First-principles data

[r2SCAN+rVV10] a-SiO2 with 4.1 surface OH sites per nm², band of the N-C stretch of CH3 bonded to N (mixed with the N-C stretch of CH2 bonded to C and N; one mode per cell) at the reacting site before the step O-H* + (O)2Hf(NEtMe)2* → (O)3Hf(NEtMe)* + HNEtMe (earlier: Hf(NEtMe)4 binds at O-H and loses NEtMe as HNEtMe, then the grafted group loses NEtMe as HNEtMe to another O-H), simulation cell of 1.5 nm² (remark: such values missed their lab check in r2SCAN+rVV10; one small patch, and a learned potential made the glass): harmonic wavenumber = 1151 cm-1
[rev-vdW-DF2] clean (110) surface of molybdenum, band of the C-H stretch of CH3 bonded to Mo and Si (the higher in wavenumber of 2 such; 2 modes per cell) at the reacting site after the step SiMe3(NMe2) → SiMe3* + NMe2*, simulation cell of 1.1 nm² (remark: such values missed their lab check in r2SCAN+rVV10; the product may have lower forms): harmonic wavenumber (intensity-weighted mean) = 2937 cm-1
[rev-vdW-DF2] a-InGaZnO4 with 6.9 surface OH sites per nm², band of the skeletal bend at Al bonded to four O (mixed with the Ga-O stretch of O bonded to Al, Ga and Zn; the higher in wavenumber of 2 such; one mode per cell) at the reacting site after the step O-AlMe(OiPr)* + H2O → O-Al(OH)(OiPr)* + CH4 (earlier: AlMe2(OiPr) monomer binds at O-H and loses Me as CH4), simulation cell of 1.2 nm² (remark: such values missed their lab check in r2SCAN+rVV10; one small patch, and a learned potential made the glass; the product may have lower forms; less sure, as it couples to atoms that were held): harmonic wavenumber = 513 cm-1
[rev-vdW-DF2] Si0.5Ge0.5(100) with OH bonded to each dimer's Si and H bonded to its Ge, alternating from side to side along the dimer row, band of the torsion of OH bonded to Si (2 modes per cell) at the reacting site after the step O-H* + MoO2Cl2 → O-MoO2Cl* + HCl, simulation cell of 1.2 nm² (remark: one random arrangement of the alloy; the product may have lower forms): harmonic wavenumber (intensity-weighted mean) = 433 cm-1
[PBEsol] bare Ir(111), band of the C-H stretch of CH3 bonded to N (the lower in wavenumber of 2 such; 3 modes per cell) at the reacting site after the step Hf(NMe2)4 → Hf(NMe2)3* + NMe2*, 1.0 nm² cell (remark: such values missed their lab check in r2SCAN+rVV10; the product may have lower forms): harmonic wavenumber (intensity-weighted mean) = 2746 cm-1
[PBEsol at r2SCAN's lattice] wurtzite GaN [P63mc], Sc on Ga's site next to interstitial N, charge 0, C1 but nearly Cs symmetry, local vibrational mode: the 2nd highest of 3, an asymmetric Ga-N-Sc stretch: harmonic wavenumber = 782 cm-1
[rev-vdW-DF2] bare anatase TiO2(101), band of the symmetric Mo-O stretch of O bonded to Mo and Ti (one mode per cell) at the reacting site after the step MoO2Cl* → MoO2* + Cl* (earlier: MoO2Cl2 dissociates at its bond to Cl), 1.2 nm² cell (remark: such values missed their lab check in r2SCAN+rVV10; the product may have lower forms): harmonic wavenumber = 820 cm-1
[r²SCAN] wurtzite zinc monoxide [P63mc], N_O–Sn_Zn center, charge +1, Cs symmetry, further mode above the host's phonon bands: the 2nd highest of 2, largest on an O with 1 Sn and 3 Zn as neighbours: harmonic wavenumber = 604 cm-1
[r²SCAN] β-trisilicon tetranitride, P_Si–Ti_Si center, charge -2, C1 symmetry, local vibrational mode: the only one found about its light atoms, mostly of atoms other than the defect's P, in a phonon gap (remark: its lab check passed, but had no case like this): harmonic wavenumber = 796 cm-1, harmonic wavenumber (¹⁵N in place of ¹⁴N at an N 1.74 Å from the defect's P) = 783 cm-1
[PBEsol at r2SCAN's lattice] cubic yttrium(III) oxide [Ia-3], H_i–O_i center, charge +1, C1 symmetry, local vibrational mode: the 2nd highest of 4, a bend or wag of H across its bond to O (remark: the structure may be metastable in r2SCAN): harmonic wavenumber = 982 cm-1
[RPBE at r2SCAN's lattice] ferroelectric orthorhombic hafnium dioxide, N_O defect, charge +3, at a 3-fold site of O, C1 symmetry, local vibrational mode: the highest of 2, mainly a stretch of O-N (remark: its lab check passed, but had no case like this): harmonic wavenumber = 908 cm-1
[r2SCAN+rVV10] hydroxylated (0001) face of La2O3 in the hexagonal phase with an areal density of 10.0 OH per nm², gain peak (mostly the O-H stretch of weakly hydrogen-bonded OH bonded to three La) in the infrared difference spectrum (after less before, reacting groups only, field normal to the surface, 20 cm-1 line width) of the step O-H* + SiMe3(NMe2) → O-SiMe3* + HNMe2, simulation cell of 1.2 nm² (remark: such values missed their lab check in r2SCAN+rVV10; one of several forms of this termination; the product may have lower forms): harmonic wavenumber = 3784 cm-1
[r²SCAN] 3C-SiC [F-43m], B on Si's site next to a vacancy of C, 3C polytype, charge +1, C3v symmetry, local vibrational mode: the only one, mostly of atoms other than the defect's B, 2-fold degenerate, in a phonon gap (remark: its lab check passed, but had no case like this): harmonic wavenumber = 696 cm-1, harmonic wavenumber (¹⁰B in place of ¹¹B at the defect's B) = 698 cm-1
[r2SCAN+rVV10] Ru(0001), with a quarter layer of O in hcp hollows (2×2), band of the antisymmetric Hf-N stretch of N bonded to two C and Hf (mixed with the skeletal bend at N bonded to two C and Hf; rock of CH3 bonded to N; one mode per cell) at the reacting site after the step Hf(NMe2)4 → Hf(NMe2)3* + NMe2*, 1.0 nm² cell (remark: such values missed their lab check in r2SCAN+rVV10; the product may have lower forms): harmonic wavenumber = 529 cm-1, harmonic wavenumber with D in place of H = 456 cm-1
[rev-vdW-DF2] Si(001)-(2×1) surface covered with adsorbed hydrogen, band of the Si-H stretch of SiH bonded to two Si and Sn (one mode per cell) at the reacting site after the step H* + H* → H2(g) (at neighbouring atoms of two dimers in one row (Si-H and Sn-H)), simulation cell of 2.4 nm² (remark: the product may have lower forms): harmonic wavenumber = 2054 cm-1
[HSE06] 2H-molybdenum(IV) sulfide [P63/mmc], Cl_S–O_S center, 2H polytype, at the measured lattice, charge +1, C3v symmetry, local vibrational mode: the 3rd highest of 3, mostly of atoms other than the defect's O, in a phonon gap (remark: its lab check passed, but had no case like this): harmonic wavenumber = 253 cm-1
[RPBE at r2SCAN's lattice] ZnTe [F-43m], Cl on Te's site next to P on Te's site, charge 0, Cs symmetry, local vibrational mode: the highest of 9, mainly a stretch of Zn-P: harmonic wavenumber (64-site cell, one k-point) = 369 cm-1